First-principles data

Hg$_6$SSe$_5$ (space group P3m1)
functional: Stillinger-Weber (force field)
remark: without LO-TO splitting
highest-frequency Γ mode without LO–TO splitting: 334 1/cm

Zr$_2$SnPtS$_8$ (space group C2/m), C2/m order with 33% unlike pairs
functional: PBE
ρ: 4.475 g/cm^3
mean nearest-neighbour (NN) spacing: 2.515 Å
lattice constant a: 12.87 Å
b: 7.332 Å
c lattice constant: 12.47 Å
conventional unit cell angle β: 108.4 degrees

CdHgTe$_2$ (space group P-4m2)
functional: r2SCAN
average volume per atom: 35.4 Å^3/atom

PbSiGe2 (space group P3m1), on the lattice of SnSiGe2
functional: PBE
mean nearest-neighbour (NN) spacing: 2.492 Å
mean bond length between the Pb site and its 4 nearest neighbours: 2.655 Å

ScInN$_2$ (space group P4/mmm)
functional: r2SCAN
calculated direct gap E$_g$,dir: 1.307 eV

O3-sodium cobalt oxide (space group R-3m), at 20 GPa
functional: revPBE
average volume per atom: 8.8 Å^3/atom

RuPtIr2Si4 (space group Pm, no. 6)
functional: r2SCAN
remark: doubtful: it includes the strain energy of another functional's geometry
formation energy: -0.72 eV per atom

W3Mo5N8 (space group P3m1)
functional: LDA (VWN)
near-Fermi-level density of states (DOS, window half-width ≈ 0.4 eV): 0.391 states/eV per atom

CuCNO (space group R3m)
functional: PBE+D3
average volume per atom: 12.6 Å^3/atom

VCoSi (space group F-43m), +1% biaxial strain in the (001) plane
functional: r2SCAN
softest optical mode frequency at q = 0 (negative if unstable): 295.3 1/cm

Hf$_2$TiCN$_2$ (space group I4mm)
functional: MACE-MPA-0 (machine-learned potential)
average volume per atom: 11.3 Å^3/atom

AlB$_2$N$_3$ (space group R32)
functional: rVV10
direction-averaged hole mass m$_h$ (harmonic mean): 0.963 m0